First-principles data

* In4AuAs5 (space group Imm2): BEEF-vdW N(E) within ~0.4 eV of EF 0.443 states/eV per atom